DFT results

| compound | symmetry | method | softest optical mode frequency at q = 0 (negative if unstable) [1/cm] |
|---|---|---|---|
| MnFeAu4Ga2 | #123 | GGA-PBEsol | -28.58 |